Computed values

compound & system & functional & remark & c-axis longitudinal acoustic velocity with piezoelectric stiffening [km/s] \\
\hline
La-doped wurtzite AlN with La on 4.17% of cation sites & σ = 0, single SQS configuration, Al₄₆La₂N₄₈ & DFT-PBEsol & - & 10.10 \\
Be-doped wurtzite Zn₀.₆₇Mg₀.₃₃O with Be on 8.33% of cation sites & σ = 0, single SQS configuration, Zn₂₈Mg₁₆Be₄O₄₈ & r2SCAN+rVV10 & not checked against measurements & 7.06 \\
magnesium- and silicon-codoped wurtzite AlN, with 16.7% and 16.7% of cation sites occupied, respectively & (0001) film, +1% biaxial strain, one Al₃₂Mg₈Si₈N₄₈ SQS & DFT-PBEsol & not checked against measurements & 10.17 \\
strontium- and titanium-codoped wurtzite AlN, with 8.33% and 8.33% of cation sites occupied, respectively & σ = 0, single SQS configuration, Al₄₀Sr₄Ti₄N₄₈ & DFT-PBEsol & - & 9.19 \\
magnesium- and titanium-codoped wurtzite Al₀.₆₇Sc₀.₃₃N, with 2.08% and 2.08% of cation sites occupied, respectively & σ = 0, single SQS configuration, Al₃₀Sc₁₆TiMgN₄₈ & DFT (LDA) & - & 8.39 \\
Lu-doped wurtzite GaN with Lu on 33.3% of cation sites & (0001) film, +1% biaxial strain, one Ga₃₂Lu₁₆N₄₈ SQS & DFT-r2SCAN & not checked against measurements & 5.65 \\
Lu-doped wurtzite AlN with Lu on 33.3% of cation sites & (0001) film, -1% biaxial strain, one Al₃₂Lu₁₆N₄₈ SQS & DFT-PBEsol & not checked against measurements & 6.50 \\
Y-doped wurtzite Al₀.₆₇Sc₀.₃₃N with Y on 8.33% of cation sites & (0001) film, -1% biaxial strain, one Al₂₈Sc₁₆Y₄N₄₈ SQS & DFT-PBEsol & not checked against measurements & 8.14 \\
Gd-doped wurtzite GaN with Gd on 8.33% of cation sites & (0001) film, -3% biaxial strain, one Ga₄₄Gd₄N₄₈ SQS & DFT-r2SCAN & not checked against measurements & 7.67 \\
Y-doped wurtzite Al₀.₆₇Sc₀.₃₃N with Y on 16.7% of cation sites & (0001) film, +2% biaxial strain, one Al₂₄Sc₁₆Y₈N₄₈ SQS & DFT-r2SCAN & not checked against measurements & 7.67 \\
Mg-doped wurtzite ZnO with Mg on 25% of cation sites & σ = 0, single SQS configuration, Zn₃₆Mg₁₂O₄₈ & DFT-HSE06 & not checked against measurements & 6.74 \\
Zn-doped wurtzite BeO with Zn on 41.7% of cation sites & σ = 0, single SQS configuration, Be₂₈Zn₂₀O₄₈ & DFT-r2SCAN & not checked against measurements & 8.56 \\